Ga7P6As [Cm], Se substituting for P (site 1 of 6), 1 in 12 | HSE06 hybrid DFT (remark: doubtful: the k-mesh, or the interpolation on it, may be too coarse) | computed widest band gap in the vicinity of the Fermi level: 1.900 eV